Simulation summary

| Formula | System | Method | Remark | log10 of the uptake rate ratio of Ru(0001) to SiOCH at 150 °C | log10 of the uptake rate ratio of Ru(0001) to SiOCH at 250 °C | log10 of the uptake rate ratio of Ru(0001) to SiOCH at 350 °C |
|---|---|---|---|---|---|---|
| bare Ru(0001) versus methylated amorphous SiO2 (a model of SiOCH), with 2.8 Si-CH3 and 1.4 OH per nm² | initial uptake of bis(cyclopentadienyl)ruthenium after the inhibitor acetylacetone (enol) (100 Pa; a layer with a one-molecule gap in each cell wherever it stays), precursor partial pressure 10 Pa | transition-state theory on rev-vdW-DF2//r2SCAN+rVV10 (no better than guessing on published processes) | this method missed its lab check on sticking probabilities; first steps on ideal surfaces, not a film's selectivity; one patch of a glass that a learned potential made; the slab may have a lower form; this approach missed its lab check on selectivity; uptake on Ru(0001) may be too high; uptake on SiOCH may be too low | 22.3 | 17.2 | 14.0 |